Simulation summary

Calculations on the Na-Ag-Al compound NaAg<sub>8</sub>Al<sub>4</sub> (space group I4/mmm, No. 139) with DFT-r2SCAN yield a magnetization M of 0.00 μB/atom. Calculations on the (211) facet of Rh-Sn compound Rh<sub>3</sub>Sn<sub>7</sub> (space group Im-3m, No. 229) with DFT-r2SCAN yield a surface energy of 0.66 J/m^2. With DFT-r2SCAN, we obtain for Ag(SO2)(AsF6) (space group P21/c) an incompressibility of 22 GPa. Calculations on AgBO<sub>2</sub> (space group Cc, No. 9) with DFT-HSE06 yield a theoretical E<sub>g</sub> (direct) of 2.83 eV. Calculations on the Hf-Co-Ga compound HfCoGa (space group P-62m, No. 189) with DFT-r2SCAN (remark: the magnetic order is undecided) yield a maximum local moment m<sub>max</sub> of 0.90 μ_B, a saturation magnetization of 0.07 T, an absolute DOS spin polarization at E<sub>F</sub> of 0.00 % and an energy by which FM order is favored over the best competing order of -19 meV per magnetic atom. With HSE06+D3, we obtain for AgZnGaSe3 (space group I-42d) a volume of 23.3 Å^3/atom. Calculations on a (111) slab of tantalum zinc boride (Ta4ZnB) (space group P4/nbm, tetragonal) with DFT-r2SCAN yield a surface energy of 2.89 J/m^2. Calculations on the (13-3) facet of lithium tin sulfide Li<sub>2</sub>SnS<sub>3</sub> (space group C2/c, No. 15) with r2SCAN+rVV10 yield a valence band maximum below the vacuum level of 6.12 eV. With r2SCAN+rVV10, we obtain for the (011) facet of rubidium palladium selenide Rb<sub>2</sub>PdSe<sub>2</sub> (space group Immm, No. 71) a surface energy of 0.37 J/m^2. With DFT-r2SCAN, we obtain for PrNiSn2 intermetallic (space group Cmcm, orthorhombic) an elastic shear modulus of 36 GPa and a Young modulus of 96 GPa. Calculations on the (010) facet of Ti-Ta-Nb compound TiTa<sub>3</sub>Nb<sub>2</sub> (space group Cmmm, No. 65) with DFT-PBEsol yield a surface energy of 2.36 J/m^2. With r2SCAN+U, we obtain for kanonaite (MnAlSiO<sub>5</sub>) an elastic shear modulus of 75 GPa and a Young modulus of 191 GPa. Calculations on Sr2CdSbP (space group Cmc21) with HSE06 with spin-orbit coupling where it matters, at 300 K yield a HSE06 density-of-states hole mass m<sub>dh</sub> of 0.61 mₑ. Calculations on the lanthanum neodymium hafnium oxide La<sub>3</sub>NdHf<sub>4</sub>O<sub>14</sub> (space group R-3m, No. 166) with DFT-r2SCAN (remark: 4f moments left out) yield a magnetization M of 0.00 μB/atom. Calculations on Ce<sub>4</sub>GeTe<sub>3</sub> (space group I4/mmm, No. 139) with r2SCAN+rVV10 yield a ΔE<sub>f</sub> of -1.53 eV per atom. With r2SCAN+rVV10, we obtain for Rh3Cu2Sb (space group P-62m) a magnetization M of 0.00 μB/atom.